Within r²SCAN+D3(BJ), W2MoSe6 (P-6m2) (+1.5% biaxial strain in the (0001) plane, other dimensions held) is found to have a hole effective mass m_h* harmonically averaged over directions of 0.847 m_e, a strain energy per atom of 6.478 meV per atom and a ⟨σ_∥⟩ (tension positive) of 3.299 GPa.
Within r2SCAN, Ga7N5P2 (R3m) is found to have a heat of formation of -0.4 eV atom⁻¹.
Within SevenNet-0 (machine-learned potential), RuMo4Ni (P3m1) (remark: without LO-TO splitting) is found to have a highest optical phonon frequency at Γ of 237 1/cm.
Within r2SCAN, Ti4C2AsSe (P-6m2) is found to have a heat of formation of -1.2 eV atom⁻¹.
Within revTPSS, Sr2SiO4 (I4/mmm) is found to have a m_e* of 0.53 m_e.
Mg2GeO4 (I-42d) was studied in r²SCANh, where its calculated VBM–CBM gap equals 4.9 eV. Experimentally, Mg2GeO4 (spinel, Fd-3m) has an optical gap of 5.1 eV (film, spectroscopic ellipsometry).
Within GW (G₀W₀@PBEsol), Sc2VAsO8 (Amm2) (+2.25% equibiaxial strain in (001)) is found to have a calculated minimum direct band gap of 5.606 eV and a median of the optical transition energies of 10.01 eV.
Within HSE06, Li2PtAl (F-43m) is found to have a DOS near E_F (about ±0.2 eV) of 0.286 states/eV per atom and a Fermi-surface average of v_F of 10.41 10⁵ m/s.
NbRuIr2 (P4/mmm) was studied in optB88-vdW, where its heat of formation equals -0.5 eV atom⁻¹.
C22H19NOSe (P1) (at a pressure of 1 GPa) was studied in r²SCAN+D3(BJ) (remark: without LO-TO splitting), where its highest optical phonon frequency at Γ equals 3215 1/cm.
Y2Sn (P4/nmm) was studied in PET-MAD-S 1.6 (machine-learned potential), where its G_H equals 34.47 GPa, its E_VRH equals 85.89 GPa, its elastic stiffness constant C11 equals 91.18 GPa, its elastic stiffness constant C12 equals 39.51 GPa, its elastic stiffness constant C13 equals 28.71 GPa and its elastic stiffness constant C33 equals 134.5 GPa.
Within r²SCAN+D3(BJ), C3F6 (P-1) (at a pressure of 4 GPa) is found to have a longest F bond length in the first coordination shell of 1.346 angstrom and a relative volume variation of -16.66 %.
Sc2Se3 (Fddd) (+1% equibiaxial strain in (001)) was studied in SG4, where its calculated VBM–CBM gap equals 0.4 eV. In the lab, unstrained Sc2Se3 (Fddd) shows a band gap of 2.13 eV.
TiNbV2Pd12 (I4/mmm) was studied in r2SCAN, where its DOS near E_F (about ±0.4 eV) equals 0.474 states/eV per atom and its highest spin moment of any atom equals 1.890 μB.
LiH3N3C3Se3Cl (R3m) (at a pressure of 8 GPa) was studied in HSE06+D3, where its V/N equals 14 Å^3/atom.
Within rev-vdW-DF2, AsOF (P21) (-1% biaxial strain in the (010) plane) is found to have a V/N of 16 Å^3/atom.
Mg4SSe3 (Pmm2) was studied in TASK (remark: doubtful), where its hole effective mass m_h* harmonically averaged over directions equals 0.993 m_e.
MgMnSe2 (P-4m2) ((001) biaxial strain, ε_∥ = +2%, ε_⊥ = 0) was studied in AM05, where its hole effective mass m_h* harmonically averaged over directions equals 0.423 m_e and its highest spin moment of any atom equals 4.492 μB.
wurtzite ZnSe (P63mc) was studied in SOGGA11, where its hole effective mass m_h* harmonically averaged over directions equals 0.316 m_e. Measurements on ZnSe (zincblende, F-43m) find a hole mass of 0.6 m_e.
Ag3BiSe4 (Pmm2) was studied in r2SCAN, where its DOS near E_F (about ±0.4 eV) equals 0.661 states/eV per atom and its total-energy difference E − E(ordered I-42m) equals 41.39 meV per atom.
Cu2HgSiS4 (I-42m) was studied in r2SCAN, where its V/N equals 19 Å^3/atom.
Lu2YAlO6 (R-3) was studied in MS2, where its calculated VBM–CBM gap equals 4.2 eV.
Within LAK, Sc2FeGa4Ge2 (I4/mmm) is found to have a DOS near E_F (about ±0.2 eV) of 0.338 states/eV per atom.
Ag7Zn3 (C2/m) (-2% biaxial strain in the (001) plane) was studied in PBEsol, where its DOS near E_F (about ±0.2 eV) equals 0.247 states/eV per atom, its strain energy per atom equals 5.256 meV per atom and its ⟨σ_∥⟩ (tension positive) equals -2.583 GPa.